Relaxed structures from a DFT study of B at the Σ13 (320)[001] symmetric tilt grain boundary in fcc Cu

They can include metastable forms and reference structures, such as a clean host or a free molecule. Learned potentials proposed many of the starting structures, and made any amorphous part.

A periodic cell (Cu150), relaxed in r2SCAN with the first 24 atoms held:
150
Lattice="5.3635 6.4461 0 -5.3635 6.4461 0 0 0 25.2424" pbc="T T T"
Cu -1.787 2.502 0
Cu 1.788 2.502 0
Cu -3.575 6.273 0
Cu 0 6.273 0
Cu 3.576 6.273 0
Cu 0 8.948 0
Cu -1.787 4.928 1.133
Cu 1.788 4.928 1.133
Cu 0 11.374 1.133
Cu 0 1.008 1.271
Cu -1.787 7.453 1.271
Cu 1.788 7.454 1.271
Cu 0 3.432 1.736
Cu -1.787 9.878 1.736
Cu 1.788 9.878 1.736
Cu 0 3.432 23.506
Cu -1.787 9.878 23.506
Cu 1.788 9.878 23.506
Cu 0 1.008 23.971
Cu -1.787 7.453 23.971
Cu 1.788 7.454 23.971
Cu -1.787 4.928 24.109
Cu 1.788 4.928 24.109
Cu 0 11.374 24.109
Cu -3.572 5.932 2.45
Cu 0.001 5.943 2.451
Cu 3.572 5.932 2.45
Cu -3.583 8.427 2.709
Cu 0 8.429 2.712
Cu 3.583 8.426 2.709
Cu -1.771 4.397 3.434
Cu 1.771 4.397 3.434
Cu 0.001 10.836 3.409
Cu 0 0.452 3.81
Cu -1.794 6.919 3.816
Cu 1.795 6.919 3.817
Cu -0.001 2.906 4.285
Cu -1.812 9.358 4.256
Cu 1.81 9.358 4.255
Cu -3.563 5.371 4.875
Cu 0 5.405 4.885
Cu 3.563 5.372 4.875
Cu -0.001 7.883 5.242
Cu -3.608 7.858 5.255
Cu 3.607 7.858 5.256
Cu 0 10.322 5.762
Cu -1.753 3.879 5.854
Cu 1.752 3.879 5.854
Cu -1.808 6.365 6.31
Cu 1.806 6.365 6.311
Cu 0 12.748 6.313
Cu -1.846 8.836 6.693
Cu 1.843 8.837 6.692
Cu -0.001 2.373 6.797
Cu -3.535 4.818 7.367
Cu 3.534 4.819 7.367
Cu -0.001 4.864 7.358
Cu -3.644 7.305 7.749
Cu -0.003 7.342 7.688
Cu 3.642 7.306 7.748
Cu -0.002 9.802 8.069
Cu -1.709 3.348 8.368
Cu 1.707 3.348 8.368
Cu -1.781 5.827 8.801
Cu 1.778 5.828 8.801
Cu 0 12.154 8.857
Cu -1.849 8.333 9.056
Cu 1.845 8.333 9.053
Cu 0 1.851 9.367
Cu 0 4.348 9.933
Cu -3.378 4.266 9.997
Cu 3.376 4.267 9.995
Cu -0.001 6.901 10.131
Cu -3.596 6.817 10.184
Cu 3.594 6.817 10.181
Cu -0.003 9.389 10.302
Cu -1.38 2.762 11.328
Cu 1.382 2.763 11.324
Cu -1.697 5.492 11.354
Cu 1.696 5.493 11.354
Cu -1.827 8.101 11.392
Cu 1.826 8.103 11.389
Cu -0.001 11.726 11.357
Cu 0 9.359 12.54
Cu -3.567 6.682 12.555
Cu 3.569 6.684 12.553
Cu 0.001 6.827 12.612
Cu -3.3 4.114 12.664
Cu 3.3 4.113 12.66
Cu 0.001 4.249 12.78
Cu 0.002 1.689 13.295
Cu -1.832 8.171 13.725
Cu 1.834 8.171 13.723
Cu 0 11.91 13.848
Cu -1.764 5.647 13.937
Cu 1.766 5.647 13.937
Cu -1.684 3.143 14.352
Cu 1.686 3.144 14.351
Cu 0.002 9.563 14.781
Cu -3.652 7.063 14.974
Cu 3.655 7.063 14.973
Cu 0.002 7.098 15.071
Cu -3.513 4.561 15.367
Cu 0.001 4.621 15.4
Cu 3.514 4.56 15.366
Cu 0.001 2.105 15.921
Cu -1.858 8.56 16.081
Cu 1.861 8.559 16.079
Cu -1.81 6.074 16.439
Cu 1.813 6.074 16.439
Cu 0.001 12.43 16.408
Cu -1.742 3.584 16.91
Cu 1.743 3.584 16.909
Cu 0.001 10.02 17.063
Cu -3.623 7.519 17.469
Cu 3.624 7.519 17.468
Cu 0.001 7.553 17.502
Cu -3.556 5.028 17.9
Cu 3.557 5.028 17.9
Cu 0 5.072 17.897
Cu 0.001 2.558 18.444
Cu -1.822 9.007 18.497
Cu 1.824 9.006 18.496
Cu 0.001 0.048 18.927
Cu -1.799 6.531 18.93
Cu 1.8 6.531 18.93
Cu -1.767 4.028 19.387
Cu 1.767 4.028 19.387
Cu 0.001 10.464 19.435
Cu -3.592 7.996 19.972
Cu 0.001 8.006 19.98
Cu 3.593 7.995 19.972
Cu -3.57 5.497 20.367
Cu -0.001 5.517 20.365
Cu 3.57 5.497 20.368
Cu 0 3.006 20.951
Cu -1.8 9.452 20.965
Cu 1.801 9.451 20.965
Cu 0 0.544 21.428
Cu -1.792 7.001 21.428
Cu 1.792 7 21.428
Cu -1.78 4.465 21.803
Cu 1.78 4.465 21.804
Cu 0 10.904 21.817
Cu -3.579 8.473 22.525
Cu 0 8.472 22.523
Cu 3.58 8.472 22.524
Cu -3.575 5.97 22.796
Cu 0 5.975 22.798
Cu 3.575 5.97 22.797

A periodic cell (BCu149), relaxed in r2SCAN with the first 24 atoms held:
150
Lattice="5.3635 6.4461 0 -5.3635 6.4461 0 0 0 25.2424" pbc="T T T"
Cu -1.787 2.502 0
Cu 1.788 2.502 0
Cu -3.575 6.273 0
Cu 0 6.273 0
Cu 3.576 6.273 0
Cu 0 8.948 0
Cu -1.787 4.928 1.133
Cu 1.788 4.928 1.133
Cu 0 11.374 1.133
Cu 0 1.008 1.271
Cu -1.787 7.453 1.271
Cu 1.788 7.454 1.271
Cu 0 3.432 1.736
Cu -1.787 9.878 1.736
Cu 1.788 9.878 1.736
Cu 0 3.432 23.506
Cu -1.787 9.878 23.506
Cu 1.788 9.878 23.506
Cu 0 1.008 23.971
Cu -1.787 7.453 23.971
Cu 1.788 7.454 23.971
Cu -1.787 4.928 24.109
Cu 1.788 4.928 24.109
Cu 0 11.374 24.109
Cu -3.575 5.951 2.447
Cu 0 5.952 2.448
Cu 3.576 5.951 2.448
Cu -3.577 8.45 2.712
Cu 0 8.45 2.712
Cu 3.576 8.449 2.712
Cu -1.786 4.425 3.435
Cu 1.786 4.426 3.435
Cu 0.001 10.872 3.433
Cu 0.001 0.507 3.81
Cu -1.788 6.953 3.811
Cu 1.788 6.954 3.81
Cu 0 2.956 4.278
Cu -1.79 9.403 4.276
Cu 1.79 9.402 4.276
Cu -3.573 5.438 4.876
Cu 0 5.439 4.877
Cu 3.575 5.438 4.875
Cu -3.578 7.933 5.253
Cu -0.002 7.936 5.253
Cu 3.578 7.933 5.253
Cu 1.784 3.946 5.85
Cu 0.002 10.39 5.842
Cu -1.785 3.945 5.852
Cu -1.787 6.433 6.303
Cu 1.788 6.435 6.3
Cu 0.001 12.874 6.302
Cu -1.793 8.919 6.749
Cu 1.791 8.919 6.749
Cu 0 2.471 6.756
Cu -3.575 4.93 7.344
Cu 3.573 4.931 7.341
Cu 0.001 4.934 7.35
Cu -3.575 7.418 7.725
Cu -0.002 7.427 7.728
Cu 3.577 7.422 7.728
Cu -1.777 3.458 8.326
Cu 1.783 3.458 8.322
Cu -0.005 9.909 8.3
Cu -1.787 5.906 8.798
Cu 1.787 5.913 8.79
Cu -0.005 12.356 8.803
Cu 0.014 1.98 9.173
Cu -1.795 8.435 9.166
Cu 1.791 8.443 9.164
Cu -3.558 4.413 9.866
Cu 0.013 4.416 9.894
Cu 3.555 4.432 9.859
Cu -3.573 6.899 10.169
Cu 0.006 6.912 10.153
Cu 3.565 6.929 10.171
Cu -1.76 2.978 10.845
Cu -0.022 9.427 10.799
Cu 1.796 2.99 10.873
Cu -1.765 5.407 11.338
Cu 1.797 5.425 11.347
Cu 0.005 11.846 11.35
Cu 0.011 1.483 11.486
Cu -1.789 7.915 11.483
Cu 1.76 7.977 11.484
Cu 0.006 3.907 12.621
Cu -3.558 6.592 12.622
Cu 0.005 6.571 12.621
Cu 3.555 6.659 12.622
B 0.294 10.218 12.624
Cu -1.84 10.348 12.622
Cu 0.012 1.485 13.757
Cu -1.789 7.916 13.761
Cu 1.759 7.988 13.754
Cu -1.764 5.409 13.907
Cu 1.796 5.43 13.897
Cu 0.005 11.848 13.895
Cu -1.758 2.981 14.4
Cu 1.797 2.992 14.371
Cu -0.025 9.43 14.447
Cu -3.573 6.899 15.075
Cu 0.008 6.915 15.089
Cu 3.563 6.933 15.071
Cu 0.014 4.418 15.35
Cu -3.559 4.414 15.377
Cu 3.553 4.436 15.385
Cu 0.014 1.981 16.07
Cu -1.795 8.436 16.078
Cu 1.791 8.445 16.077
Cu -1.787 5.907 16.445
Cu -0.006 12.358 16.44
Cu 1.787 5.915 16.454
Cu -1.777 3.458 16.918
Cu 1.783 3.459 16.922
Cu -0.006 9.91 16.943
Cu -3.574 7.419 17.518
Cu 0 7.429 17.516
Cu 3.577 7.424 17.515
Cu -3.576 4.932 17.898
Cu 0 4.935 17.893
Cu 3.572 4.932 17.903
Cu 0.001 2.471 18.487
Cu -1.793 8.92 18.495
Cu 1.792 8.92 18.493
Cu -1.786 6.433 18.939
Cu 1.788 6.437 18.944
Cu 0 12.876 18.942
Cu -1.785 3.946 19.39
Cu 1.784 3.946 19.394
Cu 0.001 10.392 19.401
Cu -3.577 7.934 19.989
Cu -0.001 7.937 19.99
Cu 3.579 7.935 19.99
Cu -3.573 5.439 20.366
Cu 0 5.44 20.366
Cu 3.574 5.439 20.367
Cu 0.001 2.957 20.965
Cu -1.789 9.404 20.967
Cu 1.79 9.403 20.966
Cu 0.001 0.508 21.432
Cu -1.788 6.955 21.431
Cu 1.787 6.955 21.433
Cu -1.786 4.426 21.807
Cu 1.786 4.427 21.808
Cu 0.001 10.873 21.809
Cu -3.576 8.45 22.53
Cu 0.001 8.451 22.53
Cu 3.577 8.45 22.531
Cu -3.575 5.952 22.794
Cu 0 5.953 22.795
Cu 3.575 5.952 22.795

A slab (BCu150), relaxed in r2SCAN with the first 24 atoms held:
151
Lattice="5.3635 6.4461 0 -5.3635 6.4461 0 0 0 37.28" pbc="T T F"
Cu 0.001 3.443 16.398
Cu -1.787 9.889 16.398
Cu 1.788 9.889 16.398
Cu 0.001 1.024 16.873
Cu -1.787 7.47 16.873
Cu 1.788 7.47 16.873
Cu -1.787 4.942 17.011
Cu 1.788 4.942 17.011
Cu 0.001 11.388 17.011
Cu -1.787 2.52 18.138
Cu 1.788 2.519 18.138
Cu -3.575 6.287 18.144
Cu 0.001 6.287 18.144
Cu 3.576 6.287 18.144
Cu 0.001 8.966 18.138
Cu -1.787 4.937 19.281
Cu 1.788 4.937 19.281
Cu 0.001 11.383 19.281
Cu 0.001 1.023 19.424
Cu -1.787 7.469 19.424
Cu 1.788 7.469 19.424
Cu 0.001 3.444 19.907
Cu -1.787 9.89 19.907
Cu 1.788 9.89 19.907
Cu 0.002 1.499 6.511
Cu -1.786 7.946 6.512
Cu 1.789 7.945 6.511
Cu -1.786 5.477 6.941
Cu 1.789 5.477 6.94
Cu 0.002 11.923 6.94
Cu -1.786 2.988 7.36
Cu 1.79 2.989 7.361
Cu 0.002 9.434 7.361
Cu -3.574 6.947 7.831
Cu 0.002 6.946 7.83
Cu 3.577 6.946 7.829
Cu -3.574 4.458 8.284
Cu 0.001 4.458 8.283
Cu 3.578 4.458 8.283
Cu 0.001 2.008 8.866
Cu -1.786 8.454 8.867
Cu 1.79 8.454 8.867
Cu -1.786 5.963 9.347
Cu 1.79 5.963 9.347
Cu 0.001 12.409 9.347
Cu -1.787 3.486 9.825
Cu 1.789 3.487 9.826
Cu 0.001 9.933 9.825
Cu -3.575 7.451 10.348
Cu 0.001 7.451 10.347
Cu 3.576 7.451 10.347
Cu -3.575 4.965 10.798
Cu 0.001 4.964 10.798
Cu 3.577 4.964 10.798
Cu 0.001 2.488 11.332
Cu -1.787 8.934 11.333
Cu 1.789 8.934 11.334
Cu 0.001 0.014 11.823
Cu -1.787 6.46 11.824
Cu 1.789 6.46 11.824
Cu -1.787 3.964 12.284
Cu 1.789 3.964 12.286
Cu 0.001 10.41 12.285
Cu 0.001 7.951 12.85
Cu 3.577 7.951 12.849
Cu -3.575 7.951 12.851
Cu -3.575 5.461 13.26
Cu 0.001 5.461 13.26
Cu 3.577 5.461 13.26
Cu 0.001 2.972 13.832
Cu -1.786 9.418 13.833
Cu 1.789 9.418 13.834
Cu 0.001 0.527 14.32
Cu -1.787 6.973 14.32
Cu 1.789 6.973 14.319
Cu -1.787 4.44 14.703
Cu 1.789 4.441 14.704
Cu 0.001 10.886 14.703
Cu -3.575 8.464 15.41
Cu 0 8.464 15.411
Cu 3.576 8.464 15.41
Cu -3.575 5.968 15.692
Cu 0.001 5.968 15.692
Cu 3.576 5.968 15.692
Cu -3.575 5.971 20.6
Cu -0.002 5.97 20.596
Cu 3.579 5.969 20.597
Cu -3.575 8.468 20.883
Cu 0 8.465 20.882
Cu 3.577 8.464 20.882
Cu -1.793 4.446 21.594
Cu 1.788 4.447 21.587
Cu 0.006 10.893 21.595
Cu 0.002 0.533 21.979
Cu -1.789 6.979 21.978
Cu 1.788 6.974 21.972
Cu -0.006 2.98 22.464
Cu -1.781 9.426 22.463
Cu 1.788 9.419 22.46
Cu -3.576 5.473 23.039
Cu -0.006 5.469 23.026
Cu 3.583 5.468 23.026
Cu -3.574 7.965 23.442
Cu 0.004 7.956 23.447
Cu 3.573 7.956 23.447
Cu -1.801 3.972 24.02
Cu 1.789 3.979 23.991
Cu 0.016 10.418 24.02
Cu 0.002 0.024 24.48
Cu -1.788 6.471 24.48
Cu 1.789 6.464 24.468
Cu -0.011 2.496 24.96
Cu -1.774 8.943 24.96
Cu 1.789 8.938 24.971
Cu -3.574 4.978 25.517
Cu -0.016 4.972 25.48
Cu 3.594 4.973 25.479
Cu -3.574 7.467 25.947
Cu 0.007 7.458 25.953
Cu 3.571 7.458 25.954
Cu 1.789 3.506 26.409
Cu -1.8 3.487 26.503
Cu 0.015 9.934 26.502
Cu 1.789 5.972 26.935
Cu -1.788 5.969 26.977
Cu 0.003 12.416 26.977
Cu -0.021 2.004 27.434
Cu -1.763 8.45 27.434
Cu 1.789 8.462 27.473
Cu -3.574 4.483 28.001
Cu -0.015 4.496 27.954
Cu 3.594 4.496 27.954
Cu -3.575 6.945 28.416
Cu -0.008 6.994 28.438
Cu 3.588 6.994 28.439
Cu 1.79 2.994 28.759
Cu -1.75 3.005 29.052
Cu -0.034 9.45 29.053
Cu 1.79 5.526 29.381
Cu -1.737 5.431 29.535
Cu -0.047 11.877 29.535
Cu 1.79 7.996 29.931
Cu -0.025 1.488 29.981
Cu -1.76 7.935 29.98
Cu 0.3 3.874 30.442
Cu -2.083 10.32 30.442
Cu 1.79 10.482 30.386
B 1.789 2.22 30.628
Cu 0.069 6.421 30.792
Cu 3.51 6.42 30.793
Cu -3.574 6.556 30.837

A slab (BCu149), relaxed in r2SCAN with the first 24 atoms held:
150
Lattice="5.3635 6.4461 0 -5.3635 6.4461 0 0 0 37.28" pbc="T T F"
Cu 0.001 3.443 16.398
Cu -1.787 9.889 16.398
Cu 1.788 9.889 16.398
Cu 0.001 1.024 16.873
Cu -1.787 7.47 16.873
Cu 1.788 7.47 16.873
Cu -1.787 4.942 17.011
Cu 1.788 4.942 17.011
Cu 0.001 11.388 17.011
Cu -1.787 2.52 18.138
Cu 1.788 2.519 18.138
Cu -3.575 6.287 18.144
Cu 0.001 6.287 18.144
Cu 3.576 6.287 18.144
Cu 0.001 8.966 18.138
Cu -1.787 4.937 19.281
Cu 1.788 4.937 19.281
Cu 0.001 11.383 19.281
Cu 0.001 1.023 19.424
Cu -1.787 7.469 19.424
Cu 1.788 7.469 19.424
Cu 0.001 3.444 19.907
Cu -1.787 9.89 19.907
Cu 1.788 9.89 19.907
Cu 0.002 1.496 6.511
Cu -1.785 7.942 6.511
Cu 1.79 7.941 6.51
Cu -1.786 5.474 6.94
Cu 1.79 5.474 6.94
Cu 0.002 11.92 6.94
Cu -1.786 2.985 7.36
Cu 1.79 2.986 7.36
Cu 0.002 9.432 7.36
Cu -3.574 6.943 7.829
Cu 0.002 6.943 7.83
Cu 3.577 6.943 7.829
Cu -3.573 4.456 8.283
Cu 0.002 4.455 8.282
Cu 3.578 4.455 8.283
Cu 0.002 2.005 8.866
Cu -1.786 8.451 8.866
Cu 1.79 8.451 8.866
Cu -1.786 5.961 9.347
Cu 1.79 5.961 9.347
Cu 0.002 12.407 9.347
Cu -1.786 3.484 9.824
Cu 1.789 3.484 9.825
Cu 0.002 9.931 9.825
Cu -3.574 7.449 10.347
Cu 0.001 7.449 10.346
Cu 3.577 7.449 10.347
Cu -3.574 4.963 10.797
Cu 0.001 4.962 10.796
Cu 3.577 4.962 10.798
Cu 0.001 2.486 11.332
Cu -1.787 8.932 11.333
Cu 1.789 8.932 11.332
Cu 0.001 0.012 11.823
Cu -1.787 6.458 11.824
Cu 1.789 6.458 11.824
Cu -1.787 3.963 12.284
Cu 1.789 3.962 12.284
Cu 0.001 10.408 12.284
Cu 0.001 7.949 12.85
Cu -3.575 7.95 12.85
Cu 3.577 7.95 12.85
Cu -3.575 5.46 13.259
Cu 0.001 5.46 13.258
Cu 3.577 5.46 13.26
Cu 0.001 2.971 13.833
Cu -1.787 9.417 13.833
Cu 1.789 9.417 13.833
Cu 0.001 0.526 14.32
Cu -1.787 6.972 14.32
Cu 1.789 6.972 14.32
Cu -1.786 4.44 14.703
Cu 1.789 4.439 14.703
Cu 0.001 10.885 14.704
Cu -3.575 8.463 15.411
Cu 0 8.463 15.41
Cu 3.576 8.463 15.411
Cu -3.575 5.967 15.691
Cu 0.001 5.967 15.69
Cu 3.576 5.967 15.692
Cu -3.574 5.969 20.595
Cu 0 5.972 20.597
Cu 3.576 5.969 20.594
Cu -3.577 8.466 20.883
Cu 0 8.467 20.874
Cu 3.579 8.466 20.885
Cu -1.785 4.445 21.596
Cu 1.786 4.445 21.595
Cu 0.001 10.888 21.592
Cu 0.001 0.528 21.971
Cu -1.792 6.978 21.974
Cu 1.793 6.977 21.973
Cu 0 2.978 22.467
Cu -1.793 9.424 22.458
Cu 1.794 9.423 22.458
Cu -3.577 5.466 23.027
Cu 0.001 5.471 23.03
Cu 3.579 5.465 23.027
Cu -3.583 7.958 23.445
Cu 0.001 7.965 23.415
Cu 3.585 7.957 23.445
Cu -1.783 3.97 24.023
Cu 1.785 3.971 24.023
Cu 0.001 10.414 24.013
Cu 0.001 0.018 24.473
Cu -1.794 6.466 24.464
Cu 1.797 6.466 24.464
Cu 0.002 2.494 24.98
Cu -1.798 8.939 24.955
Cu 1.8 8.94 24.954
Cu -3.578 4.968 25.488
Cu 0.002 4.97 25.497
Cu 3.58 4.968 25.488
Cu 0.001 7.473 25.881
Cu -3.578 7.459 25.954
Cu 3.581 7.46 25.954
Cu -1.785 3.478 26.509
Cu 1.787 3.477 26.509
Cu 0.001 9.934 26.469
Cu -1.8 5.96 26.94
Cu 1.802 5.959 26.94
Cu 0.001 12.422 26.966
Cu -1.785 8.465 27.443
Cu 1.788 8.465 27.442
Cu 0.001 2.012 27.475
Cu -3.566 4.492 27.962
Cu 0.001 4.453 27.973
Cu 3.569 4.492 27.961
Cu 0.003 6.969 28.264
Cu -3.542 6.994 28.425
Cu 3.545 6.993 28.426
Cu 0.002 9.48 28.936
Cu -1.86 2.933 29.087
Cu 1.863 2.935 29.086
Cu -1.798 5.451 29.508
Cu 1.801 5.451 29.509
Cu 0.002 11.963 29.459
Cu 0.002 1.562 29.922
Cu -1.504 7.837 29.995
Cu 1.507 7.836 29.996
B 0.001 6.21 30.141
Cu 0.001 4.073 30.384
Cu -1.717 10.446 30.368
Cu 1.721 10.445 30.368
Cu -3.575 6.547 30.76
Cu 3.579 6.547 30.76
